DFT results

| crystal | space group | case | theory | transverse strain (perpendicular to the load and to [2-1-10], at 1% tensile strain) [%] | transverse strain (perpendicular to the load and to [2-1-10], at 2.5% tensile strain) [%] | transverse strain (perpendicular to the load and to [2-1-10], at 5% tensile strain) [%] | transverse strain (perpendicular to the load and to [2-1-10], at 7.5% tensile strain) [%] | transverse strain (perpendicular to the load and to [2-1-10], at 10% tensile strain) [%] | transverse strain (perpendicular to the load and to [2-1-10], at 12.5% tensile strain) [%] |
|---|---|---|---|---|---|---|---|---|---|
| AlN | P63mc | ordered alloy with Sc on 1 of 8 Al sites, wurtzite structure, neutral Al7ScN8 cell of symmetry P3m1, in tension along [0001], other stresses relaxed | r2SCAN | -0.2 | -0.5 | -1.0 | -1.4 | -1.6 | -1.8 |